Computed values

Q: What does r2SCAN+rVV10 give for a single Fe adatom on bare TiC(100)?
A: The shortest distance to an C atom at the transition state of the lowest-barrier hop is 1.84 angstrom, the transition-state height above the clean surface's topmost atom, for the lowest-barrier hop is 1.70 angstrom, the Bader charge at the transition state of the lowest-barrier hop is 0.36 e and the magnitude of the adatom's Hirshfeld spin moment at the transition state of the lowest-barrier hop is 2.85 μ_B.

Task: estimate the r2SCAN+rVV10 result for a single Pt adatom on graphene under 1.5% of biaxial tension.
Answer: nearest-neighbor C distance at the lowest-energy site 2.07 angstrom, height above the topmost atom of the clean surface at the most stable adsorption site 2.13 angstrom, atoms-in-molecules (AIM) charge at the lowest-energy site 0.03 e and adatom local spin magnetic moment, magnitude, by Hirshfeld analysis at the energetically most favorable site 0.00 μ_B